Within DFT-HSE06, one hydrogen atom at an oxygen vacancy site in amorphous InGaZnO4 with a low density of 4.75 g/cm³ (mean of 7 sites with 2 In + 1 Ga neighbors, EF = E_CBM, relative to ½O2 and ½H2) (remark: a learned potential made the glass; not checked against measurements) is found to have an energy of formation for charge state +1 of 3.34 eV. Within scalar-relativistic r2SCAN, a single gas-phase pair of neutral Y and Ir atoms (most stable electronic state found, plus sign indicates excess positive charge on the Ir side) is found to have a dipole moment at R = 1.4 Å of -4.78 D, a dipole moment at R = 1.5 Å of -4.73 D, a dipole moment at R = 1.6 Å of -4.70 D, a dipole moment at R = 1.8 Å of -4.91 D and a dipole moment at R = 2 Å of -5.42 D. gaseous GaI3 (name: gallium triiodide) was studied in r2SCAN-D4//ωB97X-D3(BJ) (remark: not checked against measurements; probably a little low, as the bonds to iodine come out too short), where its vertical electron affinity equals 1.04 eV and its VDE (anion) equals 3.04 eV. Within r2SCAN+rVV10, the reaction Mo(NtBu)2(NMe2)2 → Mo(NtBu)2(NMe2)* + NMe2* (Mo(NtBu)2(NMe2)2 = bis(tert-butylimido)bis(dimethylamido)molybdenum) at a full inhibitor layer of butylphosphonic acid (bound by BuPO3H2 → PC4H10O3* + ½ H2; 5.4 per nm²), less one molecule per cell, on W (110), bare (lateral cell area: 1.48 nm²) (remark: not checked against measurements; from a constrained structure, not a true saddle; its electronic state is in doubt; the inhibitors move aside, over an unknown barrier; the reference layer relaxed to a lower form) is found to have a TS energy relative to separated reactants of 8.83 eV, an energy barrier with respect to the adsorbed state of 9.52 eV and a transition-state energy difference between the inhibited and uninhibited surfaces (inhibited − uninhibited, each at its best site) of 14.27 eV. Within r2SCAN+rVV10, a tin substitutional on arsenic in zinc-blende InAs (remark: this charge state isn't settled) is found to have a tin Bader net charge at a total defect charge of +1 of -0.15 e. Ca2Hg (Pnma, no. 62) (r2SCAN-optimized geometry with lattice parameters b < a < c) was studied in r2SCAN + Boltzmann transport with a constant mean free path (remark: this method missed its lab check; so anisotropic that a polycrystal's value can lie far from the mean), where its ordinary Hall coefficient R0 at 295 K in a weak field parallel to a (negative for electron-like carriers) equals -7.59 ×10⁻¹⁰ m³/C, its low-field Hall coefficient R0 for H ∥ b at T = 295 K equals -11.3 ×10⁻¹⁰ m³/C, its low-field ordinary RH (295 K, H ∥ c) equals -7.10 ×10⁻¹⁰ m³/C and its direction-averaged ordinary low-field Hall coefficient RH at 295 K (negative for electrons) equals -8.66 ×10⁻¹⁰ m³/C. N on O's site in amorphous In-Ga-Zn oxide (In:Ga:Zn = 1:1:2) (at an O site originally bonded to Ga at 1.92 Å, Zn at 1.94 Å, Zn at 2.03 Å, In at 2.20 Å) was studied in HISS (remark: a learned potential made the glass; not checked against measurements, and a related check on crystals missed; one site in one model), where its E_CBM - E(-1/+1) equals 1.49 eV and its E(-1/+1) - E_VBM equals 1.88 eV. The reaction GeH2C4H9* → GeH2* + H* + CH2C(CH3)2(g) (β-hydride elimination; the group's β H atom goes to a surface Si atom that is three or more bonds from its site) at the two atoms of one dimer (Si-GeH2C4H9 and Si-H) on otherwise clean Si(001)-2×1 (2.36 nm² cell) was studied in r2SCAN+rVV10 (remark: the saddle covers only part of the step), where its d(H–Si) at the TS (bond formed) equals 1.51 angstrom, its R(C-H) in the transition-state geometry, bond broken equals 2.09 angstrom, its R(Ge-C) in the transition-state geometry, shorter of the two bonds broken equals 2.06 angstrom, its transition-state interatomic distance of the Ge–C bond broken in the reaction, larger of two values equals 2.82 angstrom and its lower limit of the transition-state imaginary frequency equals 89 cm-1.